- ZnF2(101), reaction Zn* + 2 F* + CH4(g) → Zn vacancy + ZnF(CH3)(g) + HF(g) at a top Zn atom (originally bonded to 5 F), 1.32 nm² cell: r2SCAN+rVV10 (remark: this method missed its lab check on which materials etch) overall reaction energy per atom removed 4.34 eV
- MnCl2 (10-14), reaction Mn* + 2 Cl* + iPrOH(g) → Mn vacancy + MnCl(OiPr)(g) + HCl(g) at a top Mn atom (originally bonded to 5 Cl), 1.58 nm² cell: RPBE//r2SCAN+rVV10 (remark: r2SCAN+rVV10 missed its lab check on which materials etch) overall reaction energy per atom removed 1.86 eV
- PbF2 (bulk) (Fm-3m), etch reaction PbF2(s) + 2 C2H6(g) → Pb(C2H5)2(g) + 2 HF(g): rev-vdW-DF2//r2SCAN+rVV10 (remark: only r2SCAN+rVV10 has a lab check's verdict) overall reaction energy per atom removed 5.43 eV
- PdCl2 (bulk) (Pnnm), etch reaction PdCl2(s) + 2 H2O(g) → Pd(OH)2(g) + 2 HCl(g): HSE06-D3(BJ)//r2SCAN+rVV10 (remark: only r2SCAN+rVV10 has a lab check's verdict) overall reaction energy per atom removed 4.85 eV
- BaF2(111), reaction Ba* + 2 F* + 2 CH4(g) → Ba vacancy + Ba(CH3)2(g) + 2 HF(g) at a top Ba atom (originally bonded to 7 F), 1.48 nm² cell: RPBE//r2SCAN+rVV10 (remark: r2SCAN+rVV10 missed its lab check on which materials etch) overall reaction energy per atom removed 9.91 eV
- F-covered monoclinic HfO2(-111), 18.3 F atoms/nm², reaction Hf* + 4 F* + 3 HBr(g) → Hf vacancy + HfFBr3(g) + 3 HF(g) at a top Hf atom (originally bonded to 6 F; already out on the surface, 6.3 Å from its lattice site), in a rebuilt form of the surface, 1.31 nm² cell: RPBE//r2SCAN+rVV10 (remark: r2SCAN+rVV10 missed its lab check on which materials etch; the surface has many rebuilt forms, and lower ones may exist; the surface is metastable, as it has a lower form) overall reaction energy per atom removed 1.59 eV
- pristine MgO(100) surface, reaction Mg* + 2 HCl(g) + PEt3(g) → Mg vacancy holding 2 H + MgCl2(PEt3)(g) at a top Mg atom (originally bonded to 5 O), 1.41 nm² cell: rev-vdW-DF2//r2SCAN+rVV10 (remark: not checked against measurements) overall reaction energy per atom removed -0.13 eV
- α-AlF3(01-12) at its sixfold site, reaction Al* + 3 F* + NH3(g) → Al vacancy + AlF2(NH2)(g) + HF(g) at a top Al atom (originally bonded to 6 F), 1.92 nm² cell: RPBE//r2SCAN+rVV10 (remark: r2SCAN+rVV10 missed its lab check on which materials etch) overall reaction energy per atom removed 4.17 eV
- CdF2 (111), reaction Cd* + 2 F* + Hacac(g) → Cd vacancy + CdF(acac)(g) + HF(g) at a top Cd atom (originally bonded to 7 F), 1.50 nm² cell: rev-vdW-DF2//r2SCAN+rVV10 (remark: r2SCAN+rVV10 missed its lab check on which materials etch) overall reaction energy per atom removed 3.55 eV
- fluorinated rutile SnO2(110), with 9.3 F per nm², reaction Sn* + 4 F* + Zn(C2H5)2(g) → Sn vacancy + SnF3(C2H5)(g) + ZnF(C2H5)(g) at a top Sn atom (originally bonded to 5 O and 1 F), 1.29 nm² cell: HSE06-D3(BJ)//r2SCAN+rVV10 (remark: r2SCAN+rVV10 missed its lab check on which materials etch; sensitive to the slab's thickness) overall reaction energy per atom removed 4.67 eV
- bulk CoF2 (P42/mnm), etch reaction CoF2(s) + 2 CH4(g) → Co(CH3)2(g) + 2 HF(g): rev-vdW-DF2//r2SCAN+rVV10 (remark: only r2SCAN+rVV10 has a lab check's verdict) overall reaction energy per atom removed 5.26 eV
- SnF4 (bulk) (I4/mmm), etch reaction SnF4(s) + 4 NH3(g) → Sn(NH2)4(g) + 4 HF(g): r2SCAN+rVV10 overall reaction energy per atom removed 4.41 eV
- amorphous HfOF2, reaction Hf* + 4 F* + 4 HI(g) → Hf vacancy + HfI4(g) + 4 HF(g) at a top Hf atom (originally bonded to 6 F), 1.39 nm² cell: r2SCAN+rVV10 (remark: this method missed its lab check on which materials etch; one site of one small amorphous model) overall reaction energy per atom removed 4.26 eV
- CuCl (bulk) (F-43m), etch reaction CuCl(s) + PMe3(g) → CuCl(PMe3)(g): HSE06-D3(BJ)//r2SCAN+rVV10 (remark: only r2SCAN+rVV10 has a lab check's verdict) overall reaction energy per atom removed 0.22 eV
- β-ZrF4(100) carrying one extra ZrF4 formula unit, reaction Zr* + 4 F* + 4 H2O(g) → Zr(OH)4(g) + 4 HF(g) at the added Zr atom (originally bonded to 6 F), 1.54 nm² cell: rev-vdW-DF2//r2SCAN+rVV10 (remark: r2SCAN+rVV10 missed its lab check on which materials etch) overall reaction energy per atom removed 3.64 eV
- SrF2 (111), reaction Sr* + 2 F* + HI(g) → Sr vacancy + SrFI(g) + HF(g) at a top Sr atom (originally bonded to 7 F), 1.29 nm² cell: r2SCAN+rVV10 (remark: this method missed its lab check on which materials etch) overall reaction energy per atom removed 6.32 eV